Computed values

We ran r2SCAN meta-GGA on a dilute Mn solute in L12 CrPt3 in Pm-3m (remark: it replaces Cr) and found that its heat of solution at saturation is 0.03 eV, its change of volume is 0.6 Å³ per solute atom and its solute moment is 4.1 μB.

When the (110) surface of Mn3Pd5 in Cmmm (ending in half a plane of MnPd over Pd) is calculated with r2SCAN meta-GGA, the work function is 4.19 eV.

We ran r2SCAN meta-GGA on the (011) surface of Ti3B4 in Immm (ending in half a plane of Ti over Ti and B) and found that its surface energy is 3.83 J/m2.

We ran r2SCAN+U on Gd2V2O7 in Fd-3m and found that its nearest neighbours (V–O) is 1.95 Å and its nearest neighbours (Gd–O) is 2.18 Å.

When Ca migration by the interstitial mechanism in Si (diamond-cubic, charge +2) is calculated with HSE06 hybrid DFT, the migration barrier (in all three dimensions) is 1.64 eV.

We ran HSE06 hybrid DFT on the CuScAs2O7(001) surface in C2 (outermost layer half a layer of O, subsurface As, from the bulk band edges) and found that its ionization potential is 7.41 eV.

We ran r2SCAN+rVV10 with HSE06 band edges on a Ba-for-K substitution (BaK) in KNdS2 in R-3m (growth conditions most conducive to defect formation) and found that its formation energy with Fermi level at valence band top (charge +1) is -2.60 eV and its formation energy with Fermi level at valence band top (charge 0) is 0.47 eV.

When SnSiSe3 in P-31m is calculated with r2SCAN+rVV10, the layer thickness between outermost nuclei is 3.67 Å, the layer strain when freed is 0.0 %, the layer spacing in the crystal is 6.76 Å and the shortest contact between layers is 3.76 Å.

We ran r2SCAN meta-GGA on the (100) surface of YbCrO3 in Pnma (ending in 2 O over Yb) and found that its filled surface states above valence top is 0.14 eV and its tensile surface stress averaged over directions is 0.3 N/m.

When the (001) surface of Sc2CrIrO8 in Cmmm (ending in half a plane of CrO2 over ScO2) is calculated with r2SCAN meta-GGA, the outer atoms move out from slab middle (Cr) is -0.41 Å and the outer atoms move out from slab middle (O) is 0.22 Å.

We ran HSE06 hybrid DFT on a vacancy on the O sublattice (VO) in lanthanum copper oxysulfide (LaCuOS) in P4/nmm (remark: further charges may be stable) and found that its transition level above valence band (+2/+1) is 1.22 eV, its transition level below conduction band (+2/+1) is 1.67 eV, its transition level above valence band (+1/0) is 2.13 eV and its transition level below conduction band (+1/0) is 0.76 eV.

When the CaCuP(0001) surface in P63/mmc (outermost layer half a layer of Ca, subsurface CuP) is calculated with r2SCAN meta-GGA, the outer atoms move out from slab middle (Ca) is -0.33 Å.

When the Dion–Jacobson RbLaNb2O7(010) surface in Imma (outermost layer half a layer of Rb, subsurface O, from the bulk band edges) is calculated with HSE06 hybrid DFT, the ionization potential is 5.52 eV.

When a Hg-on-Mg antisite (HgMg) in Mg2HgSe3 in Cc (4a site (0, 0.08, 0), most favorable growth conditions for the defect) is calculated with r2SCAN+rVV10 with HSE06 band edges, the formation energy with Fermi level at valence band top (charge +2) is -0.31 eV, the formation energy with Fermi level at valence band top (charge +1) is 0.09 eV and the formation energy with Fermi level at valence band top (charge 0) is 0.05 eV.

We ran r2SCAN+rVV10 on the (101) surface of BiIn3Te2 in I4/mmm (ending in half a plane of Bi over In) and found that its tensile surface stress averaged over directions is 0.7 N/m.

When a configurationally random alloy of (Ag0.125Cu0.875)2CdGeS4 in Pmn21 is calculated with r2SCAN meta-GGA, the mean nearest neighbour distances (Ag–S) is 2.51 Å and the mean nearest neighbour distances (Cu–S) is 2.30 Å.

When CuNbO3 in P21/c is calculated with r2SCAN meta-GGA, the nearest neighbours (Nb–O) is 1.89 Å and the nearest neighbours (Cu–O) is 1.94 Å.

We ran r2SCAN+rVV10 on the (010) surface of Sb17S27 in P1 (ending in Sb3S3 over 4 S) and found that its work function is 5.43 eV.

We ran r2SCAN+rVV10 on the (11-20) surface of LiBa3N in P63/mmc (ending in Ba over LiBaN) and found that its tensile surface stress averaged over directions is 0.1 N/m.

When a vacancy on the O sublattice (VO) in barium tellurite (BaTeO3) in P21/m (atomic position 2e: 0.85, 0.25, 0.89) is calculated with r2SCAN with HSE06 band edges, the zero phonon line (hole capture at charge +1) is 2.09 eV, the relaxation energy (hole capture at charge +1) is 2.00 eV, the mean phonon energy (hole capture at charge +1) is 23 meV, the lower bound on the Huang Rhys factor (hole capture at charge +1) is 88.6 and the classical barrier to nonradiative capture (hole capture at charge +1) is 0.00 eV.

We ran r2SCAN with HSE06 band edges on a Zr-for-Sc substitution (ZrSc) in Sc4SeS5 in C2/m (most favourable growth environment for this defect, position 4i, (x, y, z) = (0.18, 0, 0.12)) (remark: Its formation energy is below zero at every Fermi level, so either the crystal takes up this defect in bulk, or a competing phase that would limit it isn't listed) and found that its formation energy with Fermi level at valence band top (charge +1) is -1.72 eV and its formation energy with Fermi level at valence band top (charge 0) is -0.74 eV.

We ran r2SCAN with HSE06 band edges on interstitial U (U(i)) in uranyl chloride (UO2Cl2) in Pnma (remark: further charges may be stable) and found that its unpaired electrons (charge +4) is 2, its unpaired electrons (charge +3) is 3, its unpaired electrons (charge +2) is 4, its unpaired electrons (charge +1) is 5 and its unpaired electrons (charge 0) is 6.

We ran r2SCAN with HSE06 band edges on interstitial Al (Al(i)) in calcium ferrite-type magnesium aluminate (remark: further charges may be stable) and found that its transition level above valence band (+3/+2) is 4.75 eV, its transition level below conduction band (+3/+2) is 2.39 eV, its transition level above valence band (+2/+1) is 5.88 eV, its transition level below conduction band (+2/+1) is 1.25 eV, its transition level above valence band (+1/0) is 7.11 eV and its transition level below conduction band (+1/0) is 0.02 eV.

We ran r2SCAN with HSE06 band edges on a vacancy on the Hg sublattice (VHg) in Mg3HgS4 in P-43m (growth conditions most conducive to defect formation) (remark: further charges may be stable) and found that its formation energy with Fermi level at valence band top (charge +4) is 0.98 eV, its formation energy with Fermi level at valence band top (charge +3) is 0.95 eV, its formation energy with Fermi level at valence band top (charge +2) is 1.14 eV, its formation energy with Fermi level at valence band top (charge 0) is 3.25 eV, its formation energy with Fermi level at valence band top (charge -1) is 3.88 eV and its formation energy with Fermi level at valence band top (charge -2) is 5.75 eV.

When the (10-1) face of calcium selenite (CaSeO3) in P21/c (outermost layer O, subsurface O and CaO, from the bulk band edges) is calculated with r2SCAN meta-GGA, the ionization potential is 6.90 eV.

When a configurationally random alloy of Sr4Hf0.714Ti2.286O10 in I4/mmm is calculated with HSE06 hybrid DFT, the theoretical band gap is 3.58 eV.

When the Zn2GeSiN4(10-1) surface in P21 (outermost layer N (out of ZnN), subsurface Zn (out of ZnN) and Zn, from the bulk band edges) is calculated with r2SCAN meta-GGA, the electron affinity is 3.54 eV.

We ran HSE06 hybrid DFT on the CaCrP2O7(100) surface in P-1 (outermost layer O, subsurface O, from the bulk band edges) and found that its electron affinity is 2.54 eV.

When the (01-12) face of barium manganate(V) (Ba3Mn2O8) in R-3m (outermost layer O, subsurface Ba) is calculated with r2SCAN+U, the moment within spheres of topmost atoms (Mn) is 1.52 μB.

We ran r2SCAN+U on the Sr4FeSbO8(010) surface in Cmmm (outermost layer 2 O, subsurface 2 Sr, from the bulk band edges) and found that its electron affinity is 1.21 eV.

We ran r2SCAN with HSE06 band edges on interstitial H in Ag2Zn3F8 in C2/m and found that its zero phonon line (hole capture at charge -1) is 2.57 eV, its relaxation energy (hole capture at charge -1) is 1.02 eV, its mean phonon energy (hole capture at charge -1) is 43 meV, its classical barrier to nonradiative capture (hole capture at charge -1) is 0.60 eV, its emission peak if radiative (hole capture at charge -1) is 1.56 eV and its emission width at 300 K (hole capture at charge -1) is 0.60 eV.

When a Hf–S defect pair (HfSi–SO) in alpha-quartz silica in P3221 is calculated with HSE06 hybrid DFT, the binding energy (positive if they attract) (Fermi level at mid-gap) is 0.12 eV and the binding energy (positive if they attract) (between neutral defects) is 0.12 eV.